{"compound": "4H-silicon carbide", "system": "nearest-neighbor Si(C)–B(C) pair, energetically preferred configuration in each charge state", "method": "HSE06 hybrid DFT", "remark": "not checked against measurements", "ε(+1/0) − E_VBM at ΔV/V = -1.5% (hydrostatic) [eV]": 1.120, "ε(+1/0) − E_VBM at ΔV/V = +1.5% (hydrostatic) [eV]": 1.021, "defect level E(+1/0) − Ev, (001) biaxial strain of -2% [eV]": 1.282, "defect level E(+1/0) − Ev, (001) biaxial strain of +2% [eV]": 0.751, "(+1/0) charge transition level above the VBM at -1% strain under uniaxial stress along [100], most favorable defect orientation [eV]": 1.168, "(+1/0) charge transition level above the VBM at +1% strain under uniaxial stress along [100], most favorable defect orientation [eV]": 1.036}
{"compound": "monoclinic zirconium oxide", "space_group": "P2_1/c", "system": "nearest-neighbor Ta(Zr)–La(Zr) pair, energetically preferred configuration in each charge state", "method": "HSE06 hybrid DFT", "remark": "the supercell may bias an open shell's anisotropy; not checked against measurements", "ε(0/-1) − E_VBM at ΔV/V = -1.5% (hydrostatic) [eV]": 4.798, "ε(0/-1) − E_VBM at ΔV/V = +1.5% (hydrostatic) [eV]": 4.748, "defect level E(0/-1) − Ev, (001) biaxial strain of +2% [eV]": 4.660, "thermodynamic transition level ε(0/-1) relative to the valence band maximum, uniaxial stress along [100] giving -1% strain [eV]": 4.808, "thermodynamic transition level ε(0/-1) relative to the valence band maximum, uniaxial stress along [100] giving +1% strain [eV]": 4.721}
{"compound": "monoclinic hafnium dioxide", "space_group": "P2_1/c", "system": "nearest-neighbor Cu(i)–Y(Hf) pair, energetically preferred configuration in each charge state", "method": "HSE06 hybrid DFT", "remark": "the supercell may bias an open shell's anisotropy; not checked against measurements", "ε(+2/+1) − E_VBM at ΔV/V = -1.5% (hydrostatic) [eV]": 0.872, "ε(+2/+1) − E_VBM at ΔV/V = +1.5% (hydrostatic) [eV]": 0.898, "defect level E(+2/+1) − Ev, (001) biaxial strain of -2% [eV]": 0.896, "defect level E(+2/+1) − Ev, (001) biaxial strain of +2% [eV]": 0.930, "thermodynamic transition level ε(+2/+1) relative to the valence band maximum, uniaxial stress along [100] giving -1% strain [eV]": 0.881, "thermodynamic transition level ε(+2/+1) relative to the valence band maximum, uniaxial stress along [100] giving +1% strain [eV]": 0.877}